Calculated properties

According to r²SCAN, Zr4In (space group Imma) has a stiffness matrix element C44 of 20.4 GPa, a stiffness matrix element C55 of 32.1 GPa and a stiffness matrix element C66 of 38.8 GPa.
According to r²SCAN, Rh2MnSi (space group #225) has a Rh 4d orbital occupancy per atom of 8.4, a band center ε_4d − E_F of occupied Rh states of -3.59 eV, a Mn 3d orbital occupancy per atom of 5.6, a band center ε_3d − E_F of occupied Mn states of -3.14 eV, a Si 3p orbital occupancy per atom of 2.9 and a band center ε_3p − E_F of occupied Si states of -5.09 eV.
According to r²SCAN, La3Rh2Pt2Ge4 (space group Immm) has a stiffness matrix element C44 of 46.0 GPa, a stiffness matrix element C55 of 46.7 GPa and a stiffness matrix element C66 of 57.2 GPa.
At the r²SCAN level, Y3RhPt2Zn2Sn (space group #38) shows an atomic volume of 20 Å³ per atom.